Computed values

[SevenNet-l3i5 (machine-learned potential)] monoclinic Ti4TaGa4Al (space group C2/m), uniaxial [001] strain of +1%: V/N = 16.0 A^3/atom
[PET-OMat-S (machine-learned potential)] orthorhombic scandium(III) selenide (space group Pnma), biaxial ε_∥ = +1%, (100) plane: V/N = 21.7 A^3/atom
[PET-OMat-S (machine-learned potential)] tetragonal YScPb (space group I4/mmm), same cell size and shape as YScGe (remark: without LO-TO splitting): maximum zone-center phonon frequency (no LO-TO splitting) = 250 cm⁻¹
[LAK] trigonal VTaNb2N4 (space group P3m1), P3m1-type order, 14% pairs of dissimilar atoms: density of states within about 0.4 eV of the Fermi energy = 0.114 states/eV per atom